{"compound": "vanadium dihydride", "space_group": "Fm-3m", "system": "using the TiH2 cell parameters", "method": "r²SCAN", "remark": "doubtful: the average over energy may be far from the value at the Fermi level itself, and can even change the other way", "mean density of states in a window of roughly ±0.2 eV centred on EF [states/eV per atom]": 0.386}
{"compound": "Zn3As2", "space_group": "Pn-3m", "method": "PBE+D3(BJ)", "remark": "doubtful", "mean density of states in a window of roughly ±0.2 eV centred on EF [states/eV per atom]": 0.171}
{"compound": "ZrVSiGe", "space_group": "Pmm2", "method": "WC", "mean density of states in a window of roughly ±0.2 eV centred on EF [states/eV per atom]": 0.540}
{"compound": "Si2CGe", "space_group": "Pmn2_1", "system": "under biaxial strain of +0.75% in the (001) plane", "method": "revPBE+D3(BJ)+SOC", "mean density of states in a window of roughly ±0.2 eV centred on EF [states/eV per atom]": 0.126}